Compound	Case	Method	Remark	Energy gain per atom on clustering of isolated adatoms (positive if clustering is favourable) [eV]	per-atom energy with the bulk metal as zero [eV]	Mean adsorption energy per atom relative to free atoms (positive = exothermic) [eV]
cluster of 3 Mo atoms on Si(110) terminated by a single H on each top Si atom	most stable isomer identified, with any surface reaction	DFT (PBEsol)	the same calculation in r2SCAN+rVV10 missed its lab check; it reacts with the surface, and a lower structure may well be missing	0.42	2.02	5.09